Calculated properties

With RPBE, we obtain for C diffusion along the fcc Ir Σ3[1$\bar{1}$0](112) STGB (remark: the same calculation in r2SCAN missed its lab check) a solute segregation energy from the preferred site in bulk iridium (negative for binding) of -0.92 eV.